Simulation summary

When intermetallic Pd3Cu7 (C2/m) is calculated with DFT-LDA, the density of states within about 0.2 eV of the Fermi level is 0.314 states/eV per atom.
We ran r²SCAN on Ti2ZnN (R-3m) (+2.4% uniaxial strain along [1-100]) and found that its lattice constant c is 19.83 Å, its density is 5.540 g/cm³, its mean distance to the nearest neighbour is 2.248 Å, its shortest distance from Ti to its first shell of neighbours is 2.072 Å, its longest distance from Ti to its first shell of neighbours is 2.103 Å and its mean transverse strain is -0.566 %.
When Rb3CsAg2Bi2 (Pm) is calculated with r²SCAN, the lowest optical phonon at the zone centre (negative if imaginary) is 33.02 cm⁻¹.
When the lithium zinc scandium oxide LiZn2ScO4 (Aem2) is calculated with GGA-PBEsol, the energy of formation is -2.19 eV per atom.